Calculated properties

the CsCl-type NiAl Σ3 (111)[1-10] symmetric tilt boundary with Co replacing Ni (solute coverage 1.76 atoms/nm²) was studied in PBEsol (remark: the functionals differ on the solute's moment), where its Co impurity moment equals 0.00 μ_B.

Within ωB97X-D3(BJ), the product complex of the gas-phase abstraction VOCl3 + SiCl3 → VOCl2 + SiCl4 (doublet) is found to have a V–Cl distance (bond broken in the reaction) of 3.72 Å, a Mayer bond order (MBO) of the V–Cl bond cleaved during the reaction of 0.00, a Si–Cl separation for the bond created by the reaction of 1.99 Å and a Mayer bond order for the silicon–chlorine bond established in the course of the reaction of 1.33.

the reaction Ir(MeCp)(chd)* + H* → Ir(chd)* + MeCpH* on Ir(100) (MeCpH: 1-methylcyclopentadiene, chd: 1,3-cyclohexadiene) was studied in harmonic transition-state theory on RPBE//rev-vdW-DF2 (remark: an adsorbate's ring lies on the surface, and has nearly left its metal; the saddle is only one stage's, and another may be higher; the barrier may be far too high, as the path may not begin at the reactant's lowest pose; DFT didn't follow the whole path), where its log10 of the forward rate constant in site⁻¹ s⁻¹ at 200 °C and unit coverages equals 1.2, its log10 of the forward rate constant in site⁻¹ s⁻¹ at 300 °C and unit coverages equals 3.3 and its log10 of the forward rate constant in site⁻¹ s⁻¹ at 400 °C and unit coverages equals 4.7.

Within PW6B95-D3(BJ)//ωB97X-D3(BJ), the gas-phase oxidative addition TaHCp2 + NH3 → TaH2(NH2)Cp2 (remark: the same calculation in ωB97M-V missed its lab check on activation energies; strong spin-orbit coupling is left out) is found to have a ΔH‡ (298 K, singlet path, vs. separated reactants) of 20.0 kJ mol⁻¹.

Within PBEsol on r2SCAN+rVV10 geometries, a free-standing (101) film of 6 cation layers cut from tetragonal (P42/nmc) Hf0.5Zr0.5O2 (indexed on a 3.6 × 3.6 × 5.2 Å cell, Hf and Zr in alternate planes, bare, doped with 1 Ba for Hf and 1 O vacancy per 45 Å² cell, dopants in the outermost cation layer) (remark: the same calculation in r2SCAN+rVV10 missed its lab check; the doped film is only metastable; includes the doped film's leaving its phase with the dopants in the middle) is found to have a Ba segregation energy, middle-of-film reference, negative if energetically favored of -1.998 eV per Ba.

Within HSE06, La<sub>Hf</sub>-H<sub>i</sub> in polar orthorhombic HfO<sub>2</sub> [Pca2<sub>1</sub>, no. 29] (charge +1, spin 1/2, about C1 symmetry, nucleus: H with 1 O at 0.97 Å, 2 Hf at 2.40 to 2.43 Å and 1 La at 2.87 Å, part of the defect, 3.94 Å from the atom with the most spin) (remark: a lower, rearranged state exists; the electron may be partly the host's own) is found to have a ¹H A-tensor principal component of least magnitude of -0.86 MHz, a ¹H principal hyperfine coupling constant (intermediate in magnitude) of -1.35 MHz and a ¹H principal hyperfine coupling constant (largest in magnitude) of 1.53 MHz.

Ni on Ga's site in beta-Ga2O3 [C2/m] (octahedral Ga site, charge +1, no free-carrier scattering, averaged over directions) was studied in HSE06 (partly with r2SCAN force constants) + T-matrix and Boltzmann transport (remark: the same calculation in r2SCAN missed its lab check on dopants that give free carriers; the defect's scattering is probably a little low; the change in the bonds probably reaches beyond the atoms calculated), where its number density of defects degrading the 300 K lattice thermal conductivity by 10% equals 1.9e+20 cm⁻³.

Within r2SCAN with HSE06 band edges, interstitial Li in rhombohedral BaTiO3 [R3m] (remark: a lower state may be missing; a further charge may be stable) is found to have a highest stable charge state of 1 e and a lowest stable charge state of 0.00 e.